DFT results

compound & symmetry & case & functional & remark & result \\
\hline
tetragonal Be12Mo & I4/mmm & - & HSE06 & - & electronic density of states near the Fermi level (within about 0.4 eV) 0.124 states/eV per atom \\
trigonal HfTiSi & P31m & v_{Hf}×, 27-atom cell, μ_i = μ_i(pure element) & r²SCAN+SOC & doubtful: it includes the strain energy of another functional's geometry & defect formation energy 4.55 eV \\
monoclinic Ni4Co2AuIn3 & Pm & - & BLYP & - & electronic density of states near the Fermi level (within about 0.4 eV) 1.050 states/eV per atom; spin polarization ratio near the Fermi energy -51.07 %; largest on-site spin moment 1.841 μ_B \\
monoclinic Bi4Se4I3Cl & Pm & - & r²SCAN & - & E_f -0.60 eV per atom \\
tetragonal IrCo(001) surface & I4_1/amd & d_slab = 7.4 Å & HISS & - & calculated band gap 0.00 eV \\
orthorhombic CsAgSe4(010) surface & P2_12_12_1 & d_slab = 8.9 Å & PBEsol+D3(BJ) & doubtful: the cell's symmetry or starting geometry may have kept it from a lower structure & valence band maximum below the vacuum level 4.03 eV \\
Mn3Co4Al & I4/mmm & neutral Mn-on-Co antisite, 32-atom cell & r²SCAN & - & electronic density of states near the Fermi level (within about 0.4 eV) 0.682 states/eV per atom; spin polarization ratio near the Fermi energy 51.46 %; total magnetic moment per cell 52.13 μ_B; largest on-site spin moment 3.469 μ_B \\
monoclinic calcium pyrovanadate(110) surface & C2/m & d_slab = 16.7 Å & MS1 & - & electron affinity χ 3.18 eV \\
monoclinic La3Pd8Cu & Cm & v_{Pd}× (site 1 of 4), supercell size: 36 atoms & HSE06 & - & electronic density of states near the Fermi level (within about 0.4 eV) 0.308 states/eV per atom \\
CdHgMgO3 & Cc & - & r²SCAN & - & mean atomic volume 15.1 A^3/atom \\
ZrBi & P4/nmm & (110) surface, 11.2 Å film & r²SCAN & - & WF 4.12 eV \\
LiLa2SbO6 & P21/c & (010) surface, 8.6 Å film & vdW-DF-cx & - & electron affinity χ 2.93 eV \\
triclinic copper(II) tungstate(100) surface & P-1 & d_slab = 4.6 Å & AM05 & not the ground state; doubtful & WF 4.70 eV \\
alpha-iron disilicide & - & Pt_{Si}, 1-in-16 replacement & PBEsol & - & electronic density of states near the Fermi level (within about 0.4 eV) 0.386 states/eV per atom \\
trigonal LuPdAl & P31m & Ag_{Pd} (6-fold site), 1-in-9 replacement & HSE06 & - & electronic density of states near the Fermi level (within about 0.4 eV) 0.492 states/eV per atom \\
monoclinic CaFe4Al8 & C2/m & N_{i}×, supercell size: 26 atoms & PBEsol & - & max. displacement of host atoms 0.064 Å \\
NiAu2Sb6 & P-31m & - & PBEsol & - & frequency of the lowest Γ-point optical mode (negative values denote imaginary frequencies) 52.48 cm^-1 \\
Sr2AgCu3Sb4 & C222 & Ba substituting for Sr, 1 in 6 & BEEF-vdW & - & electronic density of states near the Fermi level (within about 0.4 eV) 0.315 states/eV per atom \\
monoclinic FePd6Zn5 & C2/m & He_{i}×, 24-atom cell, μ_i = μ_i(pure element) & r²SCAN & - & defect formation energy 3.84 eV \\
trigonal ZrVI6 & P-31m & Se_{I}, 1-in-18 replacement & r²SCAN & not the ground state & total magnetic moment per cell 8 μ_B; largest on-site spin moment 2.636 μ_B \\
tetragonal Mg3La4Zn & P4/mmm & v_{La}× (14-fold site), supercell size: 32 atoms & r²SCAN+D3(BJ)+SOC & - & electronic density of states near the Fermi level (within about 0.4 eV) 1.002 states/eV per atom \\
rhombohedral Ag2CuAl2(11-20) surface & R3m & d_slab = 8.6 Å & r²SCAN & - & E_surf 1.10 J/m2 \\
ZrCoC & P-62m & (10-10) surface, 15.4 Å film & PBEsol+DMFT & - & long-time d-shell moment in the paramagnet (maximum over sites) 0.566 μ_B; largest instantaneous d-shell magnetic moment 1.551 μ_B; quasiparticle mass renormalisation 1.687 \\
monoclinic NiTl2PbO6 & C2 & v_{Tl}×, supercell size: 30 atoms & r²SCAN & - & mean radial displacement of the defect's first coordination shell (positive outward) 0.172 Å; max. displacement of host atoms 0.331 Å \\
cubic Sr3Ta4O12 & Im-3 & v_{Ta}×, 38-atom cell, μ_i = μ_i(pure element) & MACE-MPA-0 (machine-learned potential) & - & defect formation energy 4.67 eV \\
Sc3Se & - & (001) film, about 8 Å thick & PBEsol+SOC & - & calculated band gap 0.00 eV \\
trigonal Mn9SiGe2 & P-3m1 & - & PET-OMat-S (machine-learned potential) & - & Voigt–Reuss–Hill shear modulus 69.28 GPa; VRH-averaged elastic modulus E 181.2 GPa; Γ-point frequency of the computational cell's topmost phonon branch 346.8 cm^-1; alloy formation enthalpy from the Pm-3m parent compounds Mn3Ge and Mn3Si 3.737 meV/atom; Poisson's ratio (Voigt–Reuss–Hill average) 0.308; longitudinal sound speed in the polycrystalline material 5.707 km/s \\
rhombohedral SrCaNI & R3m & Ca_{i}×, supercell size: 28 atoms & PBEsol & doubtful: the moment doesn't fit the electron count, so bands are partly filled on this k-mesh & total magnetic moment per cell 1.496 μ_B; largest on-site spin moment 0.127 μ_B \\
orthorhombic Pb5Se4Te(010) surface & Immm & d_slab = 9.3 Å & r²SCAN & - & mean nearest-neighbour distance 3.023 Å; film thickness (nucleus to nucleus) 6.473 Å; shortest interatomic distance d_min 2.959 Å \\
Ta4Cr & - & (100)-oriented film, ~7 Å thick ({210} of the parent cubic lattice) & SCAN+rVV10 & - & WF 4.05 eV \\
tetragonal SrRuIrSi2 & I-4m2 & Ag_{Ru}, 1-in-5 replacement & LDA & doubtful: it includes the strain energy of another functional's geometry & substitution energy E_sub 1.33 eV \\
Mg2RuGa & P63/mmc & - & PBEsol & - & mean atomic volume 17.3 A^3/atom \\